Simulation summary

We ran r2SCAN on ScYO3 (R3c) (-1.5% uniaxial strain along [0001]) and found that its lattice constant a is 5.589 Å, its lattice constant c is 14.20 Å, its density is 4.719 g/cm³, its mean distance to the nearest neighbour is 2.104 Å, its shortest distance from O to its first shell of neighbours is 2.071 Å and its longest distance from O to its first shell of neighbours is 2.360 Å. Measurements on unstrained ScYO3 (perovskite, Pnma) find a density of 4.931 g/cm³ (from unit-cell volume).